crystal, symmetry, case, theory, remark, result, experiment
NdCu2Ga2, I4/mmm, (112) surface, the study of adsorption in HSE06 (starting from r2SCAN's structures), -, adsorption energy of S by HSE06 -1.74 eV, -
cubic spinel CoFe2O4, -, "gap: HSE06, wavelength: 589, thickness: 500", "r2SCAN+U with independent particles and HSE06's gap, at 589 nm", -, "refractive index at 589 nm, if that lies below the direct gap 2.36; birefringence at 589 nm, if that lies below the direct gap 0.000", -
triclinic Ca16 O32 Pt1 Si7, "P1, #1", -, r²SCAN, -, bulk modulus 94 GPa, -
triclinic Fe3 Ge1 H4 Li12 O32 P8, "P-1, #2", -, r2SCAN+U, the magnetic order is undecided, largest atomic moment 3.51 μB; magnetisation 0.08 T; lead of parallel spins over the best other order -1 meV per magnetic atom, -
orthorhombic As3 Ti5, "Pnma, #62", -, r2SCAN+rVV10, -, density 6.08 g/cm³; energy above competing phases 23 meV/atom; cohesive energy 5.23 eV/atom; states at Fermi level 0.71 per eV per atom, -
alpha-Ti, P63/mmc, (10-13) surface, r²SCAN, -, surface energy 2.2 J/m2, Ti (P63/mmc): mean surface energy 1.7 J/m²
triclinic Cu8 In1 Ir8 O48 Sr15, "P1, #1", -, r2SCAN+U, -, formation energy -1.8 eV/atom, -
orthorhombic B6 Cr2 Pa1, "Immm, #71", -, r²SCAN, -, volume 9 Å³/atom, -
monoclinic Ag1 Nb1 O3, "C2/m, #12", -, a fit to the RPA's screening (on r2SCAN's bands), -, inverse range of the screening 1.28 Å⁻¹, -
X1-La2SiO5, -, -, "HSE06 with spin-orbit coupling where it matters, over all directions", -, mean electron effective mass 0.85 m_e, -
tetragonal Ge1 Mg2 P4 Sn1, "I-4, #82", Mg-site Li (Li_Mg), "the study of a defect (r2SCAN, against HSE06's band edges)", -, "defect's formation energy in mid-gap, under the growth that favours it 0.76 eV; defect's formation energy in mid-gap on its cheapest site, under the growth that favours it 0.71 eV", -
rhombohedral Ba2 Mn1 O6 Ru1, "R-3m, #166", (01-12) surface plane, r²SCAN, -, ionization energy 3.0 eV, -
monoclinic Cu2 S1 Se2 Sn1, "Cc, #9", NM calculation, r²SCAN, -, volume 22 Å³/atom, -
trigonal N3 Sc2 Y1, "P-3m1, #164", Cl at an interstitial site (Cl_i), a hydrogen-like model (on r2SCAN's band mass), a hydrogen-like estimate, "defect's donor level, below the conduction-band bottom 0.00 eV; defect's deepest level, from the nearer band edge 0.00 eV", -
Ag2Ga2SeS3, C2, -, "the study of doping limits (r2SCAN, against HSE06's band edges)", -, n-type doping limit below the conduction-band bottom 0.525 eV; p-type doping limit above the valence-band top -0.02 eV, -
scheelite-type CaMoO4, "I41/a, #88", -, "r2SCAN for the defects, against the other code's G0W0 band edges", -, p-type doping limit above G0W0's valence-band top 1.64 eV; n-type doping limit below G0W0's conduction-band bottom 0.07 eV, -